Calculations on LaYPt8B2 in P6/mmm with r²SCAN yield a net magnetic moment μ of 0.00 μB per atom.
Calculations on Cu2MoO4 in Fddd with r2SCAN+U yield a net magnetic moment μ of 0.00 μB per atom.
Calculations on Sc3Ir4Zn in Im-3m with r²SCAN yield a net magnetic moment μ of 0.00 μB per atom.
With r2SCAN+rVV10, we obtain for Ba3S4I2 in C2/c a net magnetic moment μ of 0.00 μB per atom.